Q: What does r2SCAN give for a Ga atom (neighbours O at 1.90, 1.92, 1.93, 2.05 and 2.12 Å; nearest metal Ga at 2.90 Å; 3.71 Å from the defect) at an O vacancy (charge +1; the missing O was bonded to 3 Ga; nearest metals Ga at 1.7 Å, Ga at 2.0 Å, Ga at 2.3 Å, Ga at 3.3 Å and Ga at 3.3 Å) in amorphous Ga2O3 (remark: not checked against measurements; a learned potential made the glass; this method's Ga and In couplings were 30 to 70% too small in two measured radicals; the isotropic part lacks core polarization; this form is never the stable one in HSE06)?
A: The A_iso(⁶⁹Ga) is 87.0 MHz, the smallest-magnitude principal value of the ⁶⁹Ga hyperfine tensor is 85.2 MHz, the ⁶⁹Ga HFC tensor principal value of intermediate magnitude is 85.6 MHz and the largest-magnitude principal value of the ⁶⁹Ga hyperfine tensor is 90.2 MHz.

Task: estimate the r2SCAN result for a Ga atom (neighbours O at 1.81, 1.84, 1.85 and 1.90 Å; nearest metal Ga at 2.81 Å; 4.28 Å from the defect) at interstitial H (charge 0; as H on metal; nearest metals Zn at 1.7 Å, Ga at 2.8 Å, Ga at 2.8 Å, Zn at 3.0 Å and Zn at 3.1 Å) in amorphous mixed oxide of indium, gallium and zinc in the atomic proportions 1:3:2 (remark: a learned potential made the glass; the structure isn't a minimum in HSE06; this method's Ga and In couplings were 30 to 70% too small in two measured radicals; the isotropic part lacks core polarization; this form is never the stable one in HSE06).
Answer: A_iso(⁶⁹Ga) 33.5 MHz, smallest-magnitude principal value of the ⁶⁹Ga hyperfine tensor 30.3 MHz, ⁶⁹Ga HFC tensor principal value of intermediate magnitude 30.9 MHz and largest-magnitude principal value of the ⁶⁹Ga hyperfine tensor 39.4 MHz

Task: estimate the HSE06 on r2SCAN geometries result for a Ga atom (neighbours O at 1.79, 1.82, 1.89 and 1.90 Å; nearest metal Ga at 2.89 Å; 4.61 Å from the defect) at an O vacancy holding two H (charge +1; as H2; the missing O was bonded to 3 Ga; nearest metals Ga at 1.7 Å, Ga at 2.6 Å, Ga at 2.8 Å, Ga at 2.9 Å and Ga at 3.4 Å) in amorphous Ga-Zn oxide (Ga:Zn = 5:1) (remark: not checked against measurements; a learned potential made the glass; this method's Ga and In couplings were 30 to 70% too small in two measured radicals; the isotropic part lacks core polarization; this form is never the stable one in HSE06).
Answer: A_iso(⁶⁹Ga) 19.1 MHz, smallest-magnitude principal value of the ⁶⁹Ga hyperfine tensor 18.4 MHz, ⁶⁹Ga HFC tensor principal value of intermediate magnitude 18.7 MHz and largest-magnitude principal value of the ⁶⁹Ga hyperfine tensor 20.3 MHz

Task: estimate the r2SCAN result for a Ga atom (neighbours O at 1.84, 1.85, 1.89 and 1.92 Å; nearest metal Ga at 3.14 Å; 4.67 Å from the defect) at an O vacancy (charge +1; the missing O was bonded to 2 Ga and 1 Zn; nearest metals Ga at 1.9 Å, Zn at 1.9 Å, Ga at 2.5 Å, Zn at 3.0 Å and Ga at 3.4 Å) in amorphous Ga-Zn oxide (Ga:Zn = 1:1) (remark: not checked against measurements; a learned potential made the glass; this method's Ga and In couplings were 30 to 70% too small in two measured radicals; the isotropic part lacks core polarization; this form is never the stable one in HSE06).
Answer: A_iso(⁶⁹Ga) 23.0 MHz, smallest-magnitude principal value of the ⁶⁹Ga hyperfine tensor 21.0 MHz, ⁶⁹Ga HFC tensor principal value of intermediate magnitude 21.1 MHz and largest-magnitude principal value of the ⁶⁹Ga hyperfine tensor 26.9 MHz

Task: estimate the LAK on r2SCAN geometries result for a Ga atom (neighbours O at 1.79, 1.86, 1.93 and 1.96 Å; nearest metal Ga at 3.11 Å; 3.97 Å from the defect) at an O vacancy holding one H (charge 0; as H on metal; the missing O was bonded to 2 Ga and 2 Zn; nearest metals Zn at 1.7 Å, Ga at 2.1 Å, Zn at 2.4 Å, Ga at 2.5 Å and Ga at 3.5 Å) in amorphous GaZnO_x (Ga/Zn = 2/1) (remark: not checked against measurements; a learned potential made the glass; the isotropic part lacks core polarization; this form is never the stable one in HSE06).
Answer: A_iso(⁶⁹Ga) 89.0 MHz, smallest-magnitude principal value of the ⁶⁹Ga hyperfine tensor 86.0 MHz, ⁶⁹Ga HFC tensor principal value of intermediate magnitude 86.0 MHz and largest-magnitude principal value of the ⁶⁹Ga hyperfine tensor 97.0 MHz

Task: estimate the r2SCAN result for a Ga atom (neighbours O at 1.82, 1.84, 1.87 and 1.89 Å; nearest metal Ga at 3.14 Å; 4.43 Å from the defect) at an O vacancy (charge +1; the missing O was bonded to 1 In, 1 Ga and 1 Zn; nearest metals Ga at 1.6 Å, Zn at 2.4 Å, In at 3.3 Å, Zn at 3.3 Å and Zn at 3.4 Å) in low-density amorphous InGaZnO4 (5.24 g/cm³) (remark: not checked against measurements; a learned potential made the glass; this method's Ga and In couplings were 30 to 70% too small in two measured radicals; the isotropic part lacks core polarization; this form is never the stable one in HSE06).
Answer: A_iso(⁶⁹Ga) 86.5 MHz, smallest-magnitude principal value of the ⁶⁹Ga hyperfine tensor 83.2 MHz, ⁶⁹Ga HFC tensor principal value of intermediate magnitude 83.8 MHz and largest-magnitude principal value of the ⁶⁹Ga hyperfine tensor 92.5 MHz

Task: estimate the LAK on r2SCAN geometries result for a Ga atom (neighbours O at 1.86 and 1.88 Å; H at 1.78 Å; nearest metal Zn at 2.97 Å; 1.78 Å from the defect) with the most spin in its sphere at an O vacancy holding one H (charge 0; as H on metal; the missing O was bonded to 1 In, 1 Ga and 1 Zn; nearest metals Zn at 2.0 Å, Ga at 2.2 Å, In at 2.2 Å, Ga at 3.0 Å and Zn at 3.5 Å) in amorphous mixed oxide of indium, gallium and zinc in the atomic proportions 2:1:1 (remark: not checked against measurements; a learned potential made the glass; the structure isn't a minimum in HSE06; it may ionize in a larger cell; the isotropic part lacks core polarization; this form is never the stable one in HSE06).
Answer: A_iso(⁶⁹Ga) 2993 MHz, smallest-magnitude principal value of the ⁶⁹Ga hyperfine tensor 2917 MHz, ⁶⁹Ga HFC tensor principal value of intermediate magnitude 2919 MHz and largest-magnitude principal value of the ⁶⁹Ga hyperfine tensor 3143 MHz

Q: What does LAK on r2SCAN geometries give for a Ga atom (neighbours O at 1.86, 1.91, 1.93 and 2.16 Å; nearest metal Ga at 2.96 Å; 1.78 Å from the defect) with the most spin in its sphere at an O vacancy (charge +1; the missing O was bonded to 1 In, 2 Ga and 1 Zn; nearest metals Ga at 1.8 Å, Ga at 2.3 Å, In at 2.3 Å, Zn at 2.8 Å and Ga at 3.4 Å) in amorphous mixed oxide of indium, gallium and zinc in the atomic proportions 2:3:1 (remark: not checked against measurements; a learned potential made the glass; the isotropic part lacks core polarization; this form is never the stable one in HSE06)?
A: The A_iso(⁶⁹Ga) is 1633 MHz, the smallest-magnitude principal value of the ⁶⁹Ga hyperfine tensor is 1568 MHz, the ⁶⁹Ga HFC tensor principal value of intermediate magnitude is 1568 MHz and the largest-magnitude principal value of the ⁶⁹Ga hyperfine tensor is 1762 MHz.